First-principles data

formula; system; functional; remark; C 1s CLS vs. gaseous C2H2 (C site bonded to H and C) [eV]
hydroxylated monoclinic HfO2(-111), with 2.3 terminal OH and 2.3 bridging OH per nm²; C atom (bonded to H and C, and to O of the surface) of intact adsorbed C2H2, coverage 0.76 per nm²; HSE06 ΔSCF on r²SCAN+rVV10 geometries; "not checked against measurements; a bond of the surface opens"; -0.84